CH₂CH₂OH(ads) on Rh(111)
functional: r2SCAN+rVV10//rev-vdW-DF2
remark: the same calculation in rev-vdW-DF2 missed its lab check; the slab's lower magnetic state isn't used
E_f [CH₄(g)/H₂O(g)/H₂(g) reference]: 1.38 eV

vacant N site close to the coherent, pseudomorphic Al₀.₅Ga₀.₅N/GaN(0001) interface, 1.0 Å into the Al0.5Ga0.5N from interface 1, the Ga face, (0001), of GaN against Al0.5Ga0.5N, at a site bonded to 1 Al + 3 Ga, Fermi level at the VBM of GaN, against N2 molecules
functional: HISS
remark: one site in one model; not checked against measurements
E_form(q = +3): -0.43 eV
E_form(q = +2): 0.50 eV
E_form(q = +1): 1.39 eV
E_form(q = 0): 5.07 eV
E_form(q = -1): 8.91 eV

self-trapped-hole peroxide state (q = +2) in a-In-Ga-Zn-O with In:Ga:Zn = 5:1:6, on atoms within a few Å of an O site at the top of the valence band, originally bonded to Ga at 1.88 Å, Zn at 2.00 Å, In at 2.15 Å, Zn at 2.17 Å, Fermi level at the conduction band minimum, against the perfect film
functional: HSE06 (relaxed in HSE06)
remark: a learned potential made the glass; not checked against measurements, and a related check on crystals missed; one site in one model; includes a lasting rearrangement of the glass
E_form, charge state +2: 2.68 eV

COOH_ad on the ruthenium (0001) facet already bearing Cp ligands at a surface density of 1.3 nm⁻², 1.59 nm² cell
functional: rev-vdW-DF2
remark: this method missed its lab check on clean surfaces
E_f [H₂O(g)/CH₄(g)/H₂(g) reference]: 0.89 eV

Ti(HN(CH3)2)(N(CH3)2)(NH) adsorbed on N/Ti-terminated TiN(100)
functional: rev-vdW-DF2
remark: this method missed its lab check
ΔE_form (ref. Ti(s), CH₄(g), NH₃(g), H₂(g)): 1.10 eV

fluorine interstitial (F_i) in a-In-Ga-Zn-O with In:Ga:Zn = 1:1:4, at a site where it rests at charge -1 as a fluoride ion, with F bonded to Ga at 2.00 Å, Zn at 2.14 Å, Zn at 2.50 Å, Fermi level at the conduction band minimum, against ½F2
functional: HSE
remark: a learned potential made the glass; not checked against measurements; one site in one model
E_form, charge state -1: -3.09 eV

substitutional N on the O site in amorphous In-Zn-O (In:Zn = 1:3), at an O site originally bonded to Zn at 1.92 Å, Zn at 2.15 Å, In at 2.17 Å, In at 2.43 Å, Fermi level at the conduction band minimum, against ½N2 and ½O2
functional: HSE
remark: a learned potential made the glass; not checked against measurements, and a related check on crystals missed; one site in one model; includes a lasting rearrangement of the glass
E_form, charge state -1: 3.91 eV

interstitial hydrogen near the interface between amorphous HfO₂ and the underlying amorphous InGa₃Zn₂O₈, 6.0 Å into the amorphous HfO2 from interface 2, bonded to 1 O at charge +1, bonded to 2 Hf at charge -1, Fermi level at the VBM of amorphous InGa3Zn2O8, against H2 molecules
functional: HSE
remark: one site in one model; not checked against measurements
E_form(q = 0): 2.32 eV
E_form(q = -1): 4.05 eV